Computed values

shorted metal-ferroelectric-metal structure of Pca2_1 HfO2(111) with Ru(0001) as top and bottom electrodes, 6 cation planes thick, hcp Ru strained to fit the film, abrupt single-domain model, polarization counted from cubic fluorite, polarized from bottom to top, with one O vacancy just above cation plane 4 from the bottom (by its place in the cubic fluorite), on a site that is fourfold in the bulk, one per 45 Å², neutral cell, planes counted from the interface that the polarization points away from | r2SCAN+rVV10 (remark: not checked against measurements) | defect-induced band shift relative to the Fermi level in cation plane 1 -0.01 eV | defect-induced band shift relative to the Fermi level in cation plane 2 -0.05 eV | defect-induced band shift relative to the Fermi level in cation plane 3 -0.09 eV | defect-induced band shift relative to the Fermi level in cation plane 4 0.13 eV | defect-induced band shift relative to the Fermi level in cation plane 5 -0.05 eV | defect-induced band shift relative to the Fermi level in cation plane 6 -0.02 eV